DFT results

| Formula | Symmetry | System | Theory | Formation energy [eV] |
|---|---|---|---|---|
| tetragonal AgMg2AlTe4 | I-42m, No. 121 | neutral Al-site vacancy (VAl), Al-rich regime | r2SCAN+rVV10 | 3.76 |
| monoclinic AgCdGaTe3 | Cm, No. 8 | neutral Te-site vacancy (VTe), Te-rich regime | r2SCAN+rVV10 | 1.80 |
| monoclinic aluminium niobate | - | neutral Nb-site vacancy (VNb), Nb-rich regime | DFT (r2SCAN) | 14.52 |
| rhombohedral BiGeTe3 | R-3, No. 148 | neutral Te-site vacancy (VTe), Te-rich regime | r2SCAN+rVV10 | 1.29 |
| Pd2HfGa | Fm-3m | neutral Hf vacancy, Hf-rich | DFT (r2SCAN) | 1.75 |
| tetragonal ScTiO | P4/nmm, No. 129 | neutral O-site vacancy (VO), O-rich regime | DFT (r2SCAN) | 6.51 |
| Rb2Pt3S4 | Fmmm | neutral S vacancy, S-rich | hybrid DFT (HSE06) | 2.55 |
| tetragonal CsLiZnTe2 | I-4m2, No. 119 | neutral Zn-site vacancy (VZn), Zn-rich regime | r2SCAN+rVV10 | 2.91 |
| Ca2AuSi3 | Fmmm | neutral Au vacancy, Au-rich | DFT (r2SCAN) | 2.22 |
| tetragonal ordered CuGa0.5Al0.5Se2 | I-4, No. 82 | neutral Se-site vacancy (VSe), Se-rich regime | DFT (r2SCAN) | 3.19 |
| cubic TiTaRe2 | Fm-3m, No. 225 | neutral Re-site vacancy (VRe), Re-rich regime | DFT (r2SCAN) | 3.45 |
| 2H-copper scandium oxide | P63/mmc, No. 194 | neutral O-site vacancy (VO), O-rich regime | DFT (r2SCAN) | 5.69 |
| Hf2TiO6 | Pbcn | neutral Hf vacancy, Hf-rich | DFT (r2SCAN) | 15.92 |
| Cu2MgO4 | I41/a | neutral O vacancy, O-rich | DFT (r2SCAN) | 1.80 |
| defect chalcopyrite magnesium gallium selenide | - | neutral Ga-site vacancy (VGa), Ga-rich regime | r2SCAN+rVV10 | 3.82 |
| monoclinic ordered Sc0.125Ga0.875N | Cm, No. 8 | neutral Ga-site vacancy (VGa), Ga-rich regime | DFT (r2SCAN) | 7.30 |
| rhombohedral CdAlBiTe | R3m, No. 160 | neutral Te-site vacancy (VTe), Te-rich regime | r2SCAN+rVV10 | 2.70 |
| tetragonal Cd4BeSe5 | I-4, No. 82 | neutral Se-site vacancy (VSe), Se-rich regime | hybrid DFT (HSE06) | 2.88 |
| orthorhombic Ag2SnTe2Se | Cmc21, No. 36 | neutral Se-site vacancy (VSe), Se-rich regime | r2SCAN+rVV10 | 1.43 |
| monoclinic Zn3In2Te6 | C2, No. 5 | neutral Te-site vacancy (VTe), Te-rich regime | r2SCAN+rVV10 | 2.15 |
| aragonite-type lanthanum borate | - | neutral O-site vacancy (VO), O-rich regime | hybrid DFT (HSE06) | 6.22 |
| PrPd3O4 | Pm-3n | neutral O vacancy, O-rich | DFT (r2SCAN) | 2.64 |
| monoclinic Bi3InS6 | P21/m, No. 11 | neutral In-site vacancy (VIn), In-rich regime | r2SCAN+rVV10 | 3.49 |
| orthorhombic BaPd2Zn2 | Fddd, No. 70 | neutral Ba-site vacancy (VBa), Ba-rich regime | DFT (r2SCAN) | 2.97 |
| β-SnS | Cmcm | neutral S vacancy, S-rich | r2SCAN+rVV10 | 2.31 |
| orthorhombic Ti2VO4 | Fdd2, No. 43 | neutral Ti-site vacancy (v_Ti), Ti-rich regime | r2SCAN+U | 2.66 |
| Hf2Rh3In2 | R3m | neutral In vacancy, In-rich | DFT (r2SCAN) | 3.15 |
| MgGa2SiN4 | I-42m | neutral N vacancy, N-rich | DFT (r2SCAN) | 4.77 |
| AlSiTe | R-3m | neutral Al vacancy, Al-rich | r2SCAN+rVV10 | 2.04 |
| monoclinic Ag2ZnSiO4 | Pc, No. 7 | neutral O-site vacancy (VO), O-rich regime | DFT (r2SCAN) | 3.71 |
| HfTi4N6 | Cmcm | neutral N vacancy, N-rich | DFT (r2SCAN) | 2.74 |
| Ruddlesden-Popper strontium orthotitanate | - | neutral O-site vacancy (VO), O-rich regime | DFT (r2SCAN) | 5.51 |